Calculated properties

SiBr3 adsorbed on Si-terminated ZrSi2(021) (axes c < a < b) was studied in rev-vdW-DF2, where its adsorbate net charge from Bader charge analysis equals -0.46 e, its work function change upon adsorption at one adsorbate per 0.92 nm² equals -0.09 eV and its highest-frequency harmonic mode of the adsorbate equals 419 cm^-1.
Within r²SCAN+rVV10, trisilylamine adsorbed on hydroxylated monoclinic HfO2(-111), with 2.3 terminal OH and 2.3 bridging OH per nm² (undissociated, 0.76 molecules/nm²) is found to have a Q_Bader(adsorbate), net of 0.18 e and an adsorbate-induced shift of the vacuum level of 0.18 eV.
Within r²SCAN+rVV10, bis(bis(trimethylsilyl)amido)germanium adsorbed on α-cristobalite SiO2(101) with 4.9 single silanols per nm² (undissociated, 0.61 molecules/nm²) is found to have a Q_Bader(adsorbate), net of 0.08 e and an adsorbate-induced shift of the vacuum level of -0.33 eV.
NMe3 adsorbed on Si(100)-(2×1), with one OH and one H on each dimer, and every OH on the same side of the row (undissociated, 0.85 molecules/nm²) was studied in r²SCAN+rVV10, where its Q_Bader(adsorbate), net equals 0.09 e and its adsorbate-induced shift of the vacuum level equals -0.46 eV.